InAs (F-43m), slip by 1/2[1-10] on (111), in the shuffle set, under 2% tensile biaxial strain in the plane | HSE06 on r2SCAN geometries (remark: not checked against measurements; the cell has little or no gap) | unstable stacking fault energy γ_usf with in-plane relaxation also allowed: 861 mJ/m²
Cu (Fm3̄m), complex of an interstitial C atom and a substitutional Cl_Cu defect, supercell with 108 lattice sites | PBEsol on rescaled r2SCAN geometries (remark: not checked against measurements) | E_b of the most stable configuration found (E_b > 0 for attraction): 0.184 eV
Si, C at a substitutional site next to N at a substitutional site, energetically preferred configuration in each charge state | DFT-r2SCAN | ΔV_rel (q = -1, E_F = E_V): -37.7 Å3 | defect relaxation volume in charge state -1 at E_F = E_CBM: -34.9 Å3 | strain derivative of the defect formation energy, dE_f/dε, for biaxial tension in the (001) plane, q = -1, E_F at the VBM: 289 meV/% | minimum ∂E_form/∂ε over orientations, uniaxial tension along [110] with lateral relaxation, charge state -1, Fermi level at E_v: 34 meV/% | formation energy change per unit tensile strain under [110] uniaxial stress, highest value over orientations, q = -1, E_F at the valence band maximum: 237 meV/%
gaseous SnCl3(PH3), name: trichloro(phosphine)tin | ωB97M-V//ωB97X-D3(BJ) (remark: not checked against measurements) | adiabatic ionization energy (AIE): 6.93 eV
nitrogen-on-oxygen substitutional defect in InGaZnO₄ (amorphous, low density, 5.53 g/cm³), O site, original bond lengths 1.87 Å (Ga) and 2.11, 2.24, 2.42 Å (In), Fermi energy at the CBM, relative to ½N₂ and ½O₂ | HSE06 (relaxed in HSE06) (remark: a learned potential made the glass; not checked against measurements, and a related check on crystals missed; one site in one model) | defect formation energy, q = 0: 4.89 eV | defect formation energy, q = -1: 3.80 eV
pair of neutral Na and Os atoms in vacuum, energies in the center-of-mass system, collision at zero impact parameter, lowest state found | scalar-relativistic MP2 (remark: not checked against measurements) | minimum approach distance at an energy of 300 eV: 0.752 Å | minimum approach distance at an energy of 1000 eV: 0.533 Å
single Bi atom inserted into an organosilicate glass network (SiCOH) with a 2:3 ratio of methyl groups to Si atoms, mean over the most stable site of each cell | r2SCAN+rVV10 on r2SCAN geometries (remark: not checked against measurements; the glass is a bond-switching model) | (2+/+) charge transition level above the VBM: 0.81 eV | (+/0) charge transition level above the VBM: 2.71 eV | acceptor ionization energy (0/-): 4.85 eV
amorphous Si2N2O with 1.7 NH2, 3.4 OH and 3.4 NH per nm², band of the O-H stretch of OH bonded to Si (the lower in wavenumber of 2 such; one mode per cell), 1.2 nm² cell | rev-vdW-DF2 (remark: one small patch, and a learned potential made the glass) | average bond length for the stretching mode: 0.978 Å
the midpoint of the slip by 1/3[1-100] on (0001) in a random hcp Ru0.917Mo0.083 alloy, without segregation | RPBE on r2SCAN geometries (remark: not checked against measurements) | generalized stacking-fault energy γ_GSF: 830 mJ/m²
surface reaction SiF₃* → SiF₂* + F* on the Si-terminated PtSi(011) surface (axes b < a < c) | RPBE//rev-vdW-DF2 | E_TS − E_IS, with the adsorbed reactant as initial state: 0.92 eV
gas-phase dissociation C2F5CH=CH2⁻ (much stretched) → CF3CFCHCH2⁻ + F, parent molecule: 3,3,4,4,4-pentafluoro-1-butene | ωB97M-V//ωB97X-D3(BJ) (remark: not checked against measurements; the ion is at best metastable; a dipole-bound anion wouldn't show in this basis) | 0 K dissociation energy: 2.74 eV
hydroxylated m-ZrO₂(1̄11) with 4.5 × 10¹⁴ bridging OH/cm², tetrakis(dimethylamido)hafnium adsorbed on a full inhibitor layer of trimethoxy(propyl)silane (bound by Si(nPr)(OMe)3 + H* → SiC5H13O2* + CH4O; 2.3 per nm²), less one molecule per cell,, simulation cell cross-section 1.33 nm² | transition-state theory on optB88-vdW//r2SCAN+rVV10 (remark: not checked against measurements; with estimated vibrations) | Arrhenius desorption activation energy of the intact molecule at 250 °C: 2.09 eV | log10(k_des/s⁻¹) for molecular desorption at 150 °C: 0.2 | log10(k_des/s⁻¹) for molecular desorption at 250 °C: 5.0 | log10(k_des/s⁻¹) for molecular desorption at 350 °C: 8.2
gas-phase reaction SI2 → SI + I | CCSD(T)//PBE0-D3(BJ) (remark: not checked against measurements; spin-orbit coupling is treated only roughly) | enthalpy of bond dissociation at 298 K: 148.6 kJ/mol
cubic Laves phase Ir₂La | DFT-r2SCAN | a-axis length: 7.703 Å; vs experiment: a = 7.688 Å (C15 Cu2Mg type)
non-crystalline In-Zn oxide of metal composition In:Zn = 1:2, Zn atom (bonded to 4 O; 2.54 Å from the defect) at an O vacancy (charge 0; the missing O was bonded to 1 In and 3 Zn; nearest metals In at 1.9 Å, Zn at 2.0 Å, Zn at 2.5 Å, Zn at 2.6 Å and Zn at 3.3 Å) | LAK on r2SCAN geometries (remark: such values missed their lab check; a learned potential made the glass; the structure isn't a minimum in HSE06; includes a lasting rearrangement of the glass) | ⁶⁷Zn quadrupolar coupling constant C_Q: 35.3 MHz
the gas-phase dissociative electron attachment e⁻ + GaMe2(CF3) → GaMe2 + CF3⁻ | ωB97M-V//ωB97X-D3(BJ) (remark: not checked against measurements) | thermochemical reaction threshold ΔE(0 K): 1.52 eV
α-quartz O₂Si (P3₂21), Si-site C next to a Cu interstitial defect, energetically preferred configuration in each charge state | DFT-HSE06 (remark: it may have changed its form; not checked against measurements) | ΔE_form (+2% biaxial strain, (001) plane, q = +1, E_F at VBM): 229 meV
4-formula-unit SrTiO₃ perovskite supercell with 1 Mg substituted for Ti and 2 La for Sr, minimum-energy configuration among those sampled, fully optimized, P1 symmetry, a ≤ b ≤ c in pseudocubic notation | DFT-PBEsol (remark: not checked against measurements) | cell length a: 3.901 Å | b lattice parameter: 3.907 Å | c: 3.910 Å | V_f.u.: 59.60 Å3 | mean bridging-anion bond angle between neighbouring octahedra: 161.1 degrees | max. cell-angle deviation from 90°: 0.1 degrees
gaseous AlCl3(CO), name: carbonyltrichloroaluminium | ωB97M-V without VV10//ωB97X-D3(BJ) | electric dipole moment: 3.03 D
cleavage of the Sn–O bond by aqueous F⁻ in the Sn(OH)₃-OSn(OH)₃ cluster model of SnO₂, plus 4 explicit H2O, etchant conc. 1 M, route beginning with attachment of the incoming group to the metal | ωB97M-V/C-PCM//B3LYP-D4 (remark: this method missed its lab check; includes the metal's uptake of water; the metal may hold too few waters; forms with a further bridge, which can be much lower, were left out) | Gibbs free energy of the product complex relative to the separated reactants at 25 °C: -103.2 kJ/mol
the reaction SiFI2* → SiI2* + F* on Si-terminated CoSi2(111) | rev-vdW-DF2 | F-Si bond length in the transition state (breaking bond): 2.29 Å | transition-state imaginary-mode wavenumber with immobile slab atoms, sign dropped: 124 cm-1 | net Bader charge of the adsorbate at the transition state: -0.54 e | E_ZPE(TS) − E_ZPE(IS): -0.02 eV
the (001) twin boundary in β-Ga2O3 | DFT-r2SCAN (remark: not checked against measurements) | grain boundary energy: 0.843 J m-2 | grain boundary excess volume per unit area: 1.84 Å
ordered Hf₀.₅Zr₀.₅O₂ (Pc), O self-interstitial, polar orthorhombic phase, Hf and Zr in alternate (001) planes, charge -1, spin 1/2, about C1 symmetry, nucleus: Hf with 8 O at 2.05 to 2.33 Å, 4.32 Å from the atom with the most spin | DD-PBE0 on HSE06 geometries (remark: this charge is never the stable one; the isotropic part lacks core polarization) | isotropic component of the ¹⁷⁷Hf hyperfine tensor: 9.04 MHz | ¹⁷⁷Hf anisotropic hyperfine parameter b (A∥ = a + 2b): 3.88 MHz
magnesium-doped HfO₂ in the polar Pca2_1 phase, Mg on 3.12% of cation sites with compensating V_O on 1.56% of O sites, fully relaxed, one Hf₃₁MgO₆₃ SQS, uniform switching through the tetragonal P4_2/nmc structure | r2SCAN+rVV10 (remark: not checked against measurements) | ferroelectric switching barrier: 66.9 meV per formula unit | E_reversed − E_initial (dopants fixed in place): 9.5 meV per formula unit | P_s = ΔP/2 along the c axis: 50.1 μC cm⁻²
layer of I adatoms on Si-terminated ZrSi₂(021) (lattice parameters c < a < b), cell cross-section 0.92 nm^2 | rev-vdW-DF2 (remark: the surface itself rearranges; at best metastable in rev-vdW-DF2) | work function Φ at 7.6 nm⁻²: 4.88 eV | mean Bader charge per adsorbate at 7.6 per nm²: -0.38 e
second transition state in the aqueous cleavage of the Ge-N bond of Ge(OH)3-NHGe(OH)3 (a cluster model of the oxidised surface of a nitride of Ge) by H2O2 (keeping its O-O bond), 3 further explicit waters, etchant at 1 mol/L, associative path; at this point: H transfer | B3LYP-D4/C-PCM | Ge–N distance to the leaving group: 1.928 Å | imaginary frequency magnitude: 804 cm-1
SiH₃Cl adsorbed at the hydroxylated (001) surface of anatase TiO₂, with a terminal OH density of 4.7 nm⁻², molecularly adsorbed at 0.78 per nm² | r2SCAN+rVV10 (remark: partly dissociated, with a bond stretched by over 18%; the real surface's reconstruction is left out) | deformation energy of the surface: 1.84 eV | adsorbate deformation energy: 2.73 eV | interaction energy between the deformed adsorbate and the deformed surface: -5.29 eV | adsorption energy contribution from nonlocal vdW correlation: -0.34 eV | adsorption-induced change in zero-point energy: 0.07 eV | maximum adsorbate vibrational wavenumber (harmonic approximation): 2289 cm-1
the reaction 2 TaCl5(g) + 11 Al(CH3)3(g) → Ta2Al(s) + 10 Al(CH3)2Cl(g) + 13 CH3(g) | r2SCAN+rVV10//rev-vdW-DF2 (remark: this method missed its lab check, putting depositions too far uphill) | electronic energy change of the reaction, ΔE: 16.20 eV | free energy change of the reaction at 200 °C, 1 bar of each gas: 8.35 eV | free energy change of the reaction at 300 °C, 1 bar of each gas: 6.93 eV | free energy change of the reaction at 400 °C, 1 bar of each gas: 5.54 eV
gas-phase dissociative ionization e⁻ + AlMe2(hfac) → AlMe(hfac) + CH3⁺ + 2 e⁻, hfac: hexafluoroacetylacetonato | r2SCAN-D4//ωB97X-D3(BJ) (remark: not checked against measurements) | thermochemical reaction threshold ΔE(0 K): 12.54 eV
In on Sn's site beside a vacancy of S in free-standing monolayer 1T-SnS2 | DFT-HSE06 | equilibrium charge state at midgap: 1 e | upper limit of the stable charge-state range: 1 e | lowest accessible stable charge state q: -1 e
amorphous multicomponent oxide with In, Ga and Zn cations in a mole ratio of 4:2:3, O atom (bonded to 1 In, 1 Ga and 1 Zn; 3.91 Å from the defect) at an O vacancy holding one H (charge +1; as H on metal; the missing O was bonded to 2 In and 2 Ga; nearest metals Ga at 1.8 Å, Ga at 2.1 Å, In at 2.5 Å, In at 2.5 Å and Zn at 3.2 Å) | HSE06 on r2SCAN geometries (remark: such values missed their lab check; a learned potential made the glass) | NQCC C_Q for ¹⁷O: 6.01 MHz
adsorbed cobalt cluster of 4 atoms on single-layer WSe₂, most stable cluster geometry obtained, surface reaction not included | rev-vdW-DF2 (remark: the same calculation in r2SCAN+rVV10 missed its lab check; rests on an intact structure that is metastable against reacting with the surface; a cluster changed between flat and heaped in this method; the flat form isn't level) | per-atom dissociation energy of the supported cluster into isolated adatoms: 0.76 eV | E_(N−1) + E_1 − E_N (adsorbed clusters and isolated adatom): 1.45 eV | formation energy per atom relative to the bulk metal: 2.33 eV | average binding energy per atom of the supported cluster, free-atom reference (positive = bound): 2.84 eV | fragmentation energy into adsorbed clusters of 2 and 2 atoms: 0.98 eV